First-principles data

ZrO2(-111) (monoclinic phase, bare surface), reaction Zr(CH3COO)4* + 4 H* (on O) → Zr vacancy holding 4 H + Zr(CH3COO)4(g) at a top Zr atom (originally bonded to 6 O), 1.33 nm² cell / HSE06-D3(BJ)//r2SCAN+rVV10 (remark: not checked against measurements; a state may be metastable) / ΔE_des of the etch product: 5.58 eV